{"formula": "HfMoS3Te", "sg": "P3m1, no. 156", "xc": "BEEF-vdW", "density of electronic states g(E) within roughly 0.2 eV on either side of the Fermi level [states/eV per atom]": 0.603}
{"formula": "AuSb", "sg": "Fm-3m, no. 225", "xc": "DFT-LDA", "density of electronic states g(E) within roughly 0.2 eV on either side of the Fermi level [states/eV per atom]": 0.470, "mean Fermi speed [10⁵ m/s]": 12.99, "unscreened plasma energy averaged over polarisation directions [eV]": 10.01, "ρ × λ (directional average) [10⁻¹⁶ Ω m²]": 6.797}